Ga3AlN2Sb2 [Cm] by r2SCAN+D3(BJ)+SOC (remark: doubtful: it includes the strain energy of another functional's geometry) -> heat of formation -0.3 eV/atom
MnPt2 [Immm], at the lattice parameters of VPt2 by DFT-HSE06 (remark: without LO-TO splitting) -> highest Γ-point phonon frequency 240 1/cm